Calculated properties

- Ge(110), with one H on each top Ge atom, after adsorbing 0.7 HCl per nm², 1.36 nm² cell: RPBE//r2SCAN+rVV10 (remark: a rebuilt layer, which a real surface needn't reach; r2SCAN+rVV10 missed its lab check on level shifts) E_vac(modified) − E_vac(unmodified), each relative to the potential deep in the slab 0.25 eV
- wurtzite gallium(III) nitride (P6_3mc), Si–vacancy defect pair (Si_Ga–V_Ga), charge -1, C1 symmetry, local vibrational mode: the 5th highest of 6 found about its light atoms, in a phonon gap: DFT (r2SCAN) (remark: the defect has a further local mode, which wasn't calculated) fractional contribution of a nearby nitrogen atom to the kinetic energy of the mode (lesser of 2 such contributions) 0.02, kinetic energy distribution (KED) fraction for one gallium atom in the vicinity of the defect 0.02, vibration angle of the defect's Si atom with respect to the c-axis 69 deg
- the Si adatom on Si-terminated C49 ZrSi2(110), top atoms shifted to the lowest form found in the cut's own cell: DFT (PBEsol) (remark: the same calculation in r2SCAN missed its lab check on pure metals' adatoms; its lowest form is Si vacancy plus 2 × Si adatom; may not be converged with the cell's size; a lower path may exist; this form of the face wouldn't be stable in equilibrium) migration energy barrier in the [001] direction 0.86 eV, energy of the saddle point for diffusion in the [001] direction with respect to the unreconstructed defect 0.54 eV
- hydroxylated α-cristobalite SiO2(101) (single silanols, 4.9 OH/nm²), band of the antisymmetric C-H stretch of CH3 bonded to N (the higher in wavenumber of 2 such; 5 modes per cell) at the reacting site after the step O-H* + Mo(NMe2)4 → O-Mo(NMe2)3* + HNMe2, cell covering 1.6 square nanometres: DFT (PBEsol) (remark: not checked against measurements; the product may have lower forms; rough, from few k-points) I_IR per cell (in-plane, x + y) 57 km/mol
- HfO2/SiO2 on Si(110), O atom (bonded to 1 Si at 1.63 Å and 2 Hf at 2.10 to 2.40 Å; 2.3 Å from the defect's centre; 0.3 Å into the amorphous HfO2 from the SiO2/HfO2 interface nearest the channel's upper face) at an O vacancy (charge 0; 0.9 Å into the amorphous HfO2 from the SiO2/HfO2 interface nearest the channel's upper face) in a stack: r2SCAN ΔSCF on HSE06 geometries (remark: atoms' shifts narrowly missed their lab check; one small model of the interface; includes this model's interface dipole) O 1s core-level shift relative to the mean binding energy inside the defect-free amorphous SiO2 on the channel's upper face -0.52 eV
- gaseous La(allyl)3, name: tris(allyl)lanthanum: ωB97M-V//ωB97X-D3(BJ) energy of the relaxed cation relative to the cation at the neutral geometry -0.54 eV
- amorphous HfO2 with a surface OH density of 6.7 nm⁻², surface O atom (bonded to Hf, and to W of the adsorbate; 0.1 Å above the adsorbate-free surface's top heavy atom) beside reacted WCl6 (split into Cl5W (on Hf and O) and Cl (on Hf)), 0.84 nm⁻² coverage: r2SCAN+rVV10 (remark: one small patch, and a learned potential made the glass; other products may be lower) oxygen–hafnium bond length 2.22 Å, substrate–adsorbate bond distance d(O–W) 1.75 Å
- one-electron, one-H⁺ reduction of [WOF(OH)2(H2O)2] to [WF(OH)3(H2O)2] in aqueous solution: r2SCAN-D4/SMD//B3LYP-D4 with no outer waters (remark: the same calculation in ωB97M-V/SMD missed its lab check; the method's mean absolute error on like measurements is 0.26 V) standard reduction potential E° versus the standard hydrogen electrode -1.15 V
- interstitially incorporated Pd in amorphous Ta50N32O18, initial guess: largest voids, structure relaxed, mean across sites: RPBE on r2SCAN geometries (remark: not checked against measurements; a learned potential made the glass; the glass settled further at some sites) dissolution energy relative to bulk Pd 1.13 eV
- interstitial H in amorphous Ga-Zn oxide (Ga:Zn = 2:1), 168-atom sample no. 1: r2SCAN + transition-state theory (remark: a learned potential made the glass; not checked against measurements) proton-to-deuteron diffusion coefficient ratio at 100 °C 3.0, proton-to-deuteron diffusion coefficient ratio at 200 °C 2.3, proton-to-deuteron diffusion coefficient ratio at 300 °C 1.9, proton-to-deuteron diffusion coefficient ratio at 400 °C 1.7
- β-Si3N4(0001) substrate with reactive-site densities of 6.0 NH2/nm² and 6.0 NH/nm², reaction N-Zr(NEtMe)3* + NH3 → N-Zr(NH2)(NEtMe)2* + HNEtMe (co-reactant's ligand exchange; following N-H* + Zr(NEtMe)4 → N-Zr(NEtMe)3* + HNEtMe; the grafted Zr is bonded to one NH and one NH2 of the surface), cell cross-section 1.50 nm² parallel to the surface: transition-state theory on ωB97M-V//r2SCAN+rVV10 (remark: r2SCAN+rVV10 missed its lab check on barriers) log10 r (r in s⁻¹ per free site), from the gas phase at 1 Torr and 100 °C -2.4, log10 r (r in s⁻¹ per free site), from the gas phase at 1 Torr and 200 °C -1.4, log10 r (r in s⁻¹ per free site), from the gas phase at 1 Torr and 300 °C -0.7, log10 r (r in s⁻¹ per free site), from the gas phase at 1 Torr and 400 °C -0.1, log10 of the surface reaction rate constant in s⁻¹, starting from the adsorbed state, at 100 °C 0.5, log10 of the surface reaction rate constant in s⁻¹, starting from the adsorbed state, at 200 °C 3.2
- molybdenum mononitride (Pnma), Cl bound to the Mo vacancy, Cl at Mo vacancy, 5 Mo and 6 N neighbours, host N displaced off lattice sites, vacancy formation included, Cl2 gas and elemental Mo references: PBEsol on rescaled r2SCAN geometries (remark: not checked against measurements; the defect's cell may have distorted, which slightly raises its energy) solution energy E_sol excluding zero-point energy 5.18 eV, impurity solution energy after r2SCAN zero-point correction 5.22 eV